Cu₂Rh₅ [Immm], -2.4% uniaxial strain along [001]
functional: PBEsol
remark: doubtful: the average over energy may be far from the value at the Fermi level itself, and can even change the other way
electronic density of states near the Fermi level (within about 0.2 eV): 1.284 states/eV per atom

PbSn₃Lu₄O₁₄ [R3̄m]
functional: PBEsol
hole eff. mass (directional harmonic avg.): 1.093 m0

Ga2Al2BAs5 [R3m], -3.6% uniaxial strain along [0001], other dimensions held
functional: HSE06
calculated energy band gap: 0.9 eV

TaSi [Cmmm]
functional: optB88-vdW
electronic density of states near the Fermi level (within about 0.2 eV): 0.432 states/eV per atom
average Fermi velocity: 8.004 10⁵ m/s

hcp ruthenium [P6₃/mmc], +1.12% shear strain between [1-100] and [0001]
functional: PBEsol+DMFT
long-time d-shell moment in the paramagnet (maximum over sites): 0.081 μB
largest instantaneous d-shell magnetic moment: 1.585 μB
effective mass enhancement: 1.185

GaCd₈Si [P1]
functional: HSE06
remark: doubtful
electronic density of states near the Fermi level (within about 0.2 eV): 0.268 states/eV per atom

AlTlCu₂Se₄ [Aem2]
functional: r2SCAN
crystal density: 5.899 g/cc
average nearest-neighbor distance: 2.420 Å
lattice parameter a: 8.098 Å
cell parameter along the b axis: 8.085 Å
cell parameter along the c axis: 11.60 Å

Ni₃Pt₃FeMn [C2/m]
functional: SevenNet-0 (machine-learned potential)
remark: without LO-TO splitting
ω_max(Γ): 221 cm⁻¹

carbon diselenide (CSe₂) [P4₂/mnm], at 4 GPa
functional: LDA
elastic stiffness c11: 27.34 GPa
elastic stiffness c12: 35.80 GPa
elastic stiffness c13: 25.44 GPa
elastic stiffness c33: 41.52 GPa
elastic stiffness c44: 10.90 GPa

Zn₄Ag₃Mn [P4/mmm]
functional: MACE-MPA-0 (machine-learned potential)
GH: 28.68 GPa
polycrystalline Young's modulus (Hill): 77.09 GPa
elastic stiffness c11: 123.7 GPa
elastic stiffness c12: 45.95 GPa
elastic stiffness c13: 76.77 GPa
elastic stiffness c33: 93.80 GPa

IrRu₇W₂ [P3m1]
functional: PBEsol
remark: without LO-TO splitting
ω_max(Γ): 254 cm⁻¹

Lu2TaNbO8 [P-1]
functional: HSE06+BSE
remark: doubtful
binding energy of the first direct exciton: 1.035 eV
n(589 nm) with excitonic effects: 2.229